Simulation summary

formula, system, functional, remark, energy of the conduction valley at K relative to the valley between Γ and K (undoped host) [eV], change on doping in the energy of the conduction valley at K relative to the valley between Γ and K [eV]
2H-MoS2 (P63/mmc) with W on 4.17% of the Mo sites (7.7×10²⁰ cm⁻³), "bulk layered crystal, periodic array of neutral dopants, at the undoped r2SCAN+rVV10 lattice, no spin-orbit coupling", TASK on r²SCAN+rVV10 geometries, not checked against measurements, -0.072, -0.008